We ran r2SCAN on Se substituting for S in AgPS (Pnma) (1 in 8) and found that its ΔE_sub is 0.3 eV.
When tetragonal W₂RuPt (I4/mmm) is calculated with PET-OMat-S (machine-learned potential), the formation energy from the elements is -0.2 eV atom⁻¹.
We ran HSE06 on a (001)-oriented monoclinic Rb₂TiBr₄I₂ surface (C2/m) (slab thickness = 12.4 Å) and found that its VBM depth below vacuum is 6.5 eV.
We ran HSE06 on MoPt6Pd (P4/mmm) and found that its mean atomic volume is 15 A^3/atom.
When monoclinic Hf₂PtS₂Te₃Se (Cm) is calculated with rev-vdW-DF2, the DOS within ~0.4 eV of EF is 0.353 states/eV per atom.
We ran r2SCAN on In substituting for Ga in cubic Ir₂ZnGa (Fm-3m) (1-in-8 replacement) and found that its DOS within ~0.4 eV of EF is 0.282 states/eV per atom.
When Ag substituting for vanadium in karelianite (vanadium trioxide) (1-in-16 replacement) is calculated with r2SCAN, the cell parameter a is 5.011 Å, the lattice parameter c is 13.94 Å, the ⟨dNN⟩ (dopant site, 6-fold coordination) is 2.336 Å and the change in average atomic volume is 1.009 %.
When orthorhombic IrPTe (Pmn2₁) is calculated with TM, the mean atomic volume is 19 A^3/atom.
When a (001)-oriented tetragonal PdTeI surface (P4₂/mmc) (slab thickness = 8.4 Å) is calculated with LDA, the work function is 5.0 eV.
We ran HSEsol on a (110)-oriented tetragonal Ta₃Ni₂ surface (I4/mmm) (slab thickness = 4.5 Å) (remark: doubtful: it includes the strain energy of another functional's geometry) and found that its surface energy is 2.7 J/m2.
We ran PBEsol on the (100) surface of BaCaTe4 (P4/nbm) (10.3 Å film) and found that its VBM depth below vacuum is 4.6 eV.
We ran HSE06 on Ge substituting for Ti in perovskite Ti₃AlC (1-in-24 replacement) and found that its ΔE_sub is 3.2 eV.
We ran B1WC on As substituting for N (site 3 of 3) in Mg3MoN4 (Pmn21) (1 in 16) and found that its calculated widest DOS gap near the Fermi level EF is 3.093 eV and its calculated occupied-unoccupied gap is 3.093 eV.
We ran PBEsol on a neutral vanadium vacancy defect in tetragonal Ti₃VC₂N₂ (P4/mmm) (32-atom supercell) and found that its DOS within ~0.4 eV of EF is 0.375 states/eV per atom.
We ran r2SCAN on a neutral O vacancy defect (next to 1 B and 1 P) in trigonal strontium borophosphate (P3₁21) (24-atom host supercell, chemical potentials taken from the elemental phases) and found that its defect formation enthalpy ΔHf is 5.2 eV.
We ran PBEsol on a neutral Zn vacancy defect in tetragonal PdCuZnAl (P4mm) (32-atom supercell) and found that its DOS within ~0.4 eV of EF is 0.294 states/eV per atom.
When a neutral Mn-on-Li antisite defect in orthorhombic lithium permanganate (Cmcm) (48-atom supercell) is calculated with r2SCAN, the calculated widest DOS gap near the Fermi level EF is 1.107 eV and the calculated occupied-unoccupied gap is 0.000 eV.
We ran PBEsol+DMFT on a (001) thin film of Ni₂PtF₈ (ca. 8 Å thick, in the ordered crystal's own setting, outermost F sites occupied by H) and found that its largest paramagnetic-state d-shell local moment at long times is 1.938 Bohr magnetons and its largest unscreened (instantaneous) d-shell local moment is 1.956 Bohr magnetons.
We ran mBEEF on tetragonal HfZrRu₂Co₈ (P-4m2) (remark: doubtful: it includes the strain energy of another functional's geometry) and found that its enthalpy of mixing ΔH_mix from the F-43m end members ZrRuCo₄ and HfRuCo₄ is 0.119 meV/atom.
When a (101)-oriented tetragonal manganese aluminum surface (I4₁/amd) (slab thickness = 13.2 Å) is calculated with r2SCAN, the DOS within ~0.2 eV of EF is 0.470 states/eV per atom, the spin polarization near EF is -23.96 % and the highest spin magnetic moment among all atomic sites is 3.803 Bohr magnetons.
We ran r2SCAN on Mo substituting for Nb (3-fold site) in Nb₄AlC₃ MAX phase (x_Mo = 12.5%) and found that its DOS within ~0.4 eV of EF is 0.356 states/eV per atom.
When Pb substituting for Bi in rhombohedral ScBiSb₂Te₆ (R3m) (1-in-4 replacement) is calculated with r2SCAN+rVV10, the calculated widest DOS gap near the Fermi level EF is 0.459 eV and the calculated occupied-unoccupied gap is 0.000 eV.
We ran PBEsol on triclinic Ca₄Al₅NiO₁₃ (P1) (short dopant–dopant distance) and found that its calculated occupied-unoccupied gap is 0.763 eV.
We ran HSE06 on a (001) thin film of Co₂Pt (~11 Å thick, outermost Co replaced by Ni) and found that its DOS within ~0.2 eV of EF is 0.308 states/eV per atom, its spin polarization near EF is -31.63 % and its highest spin magnetic moment among all atomic sites is 2.240 Bohr magnetons.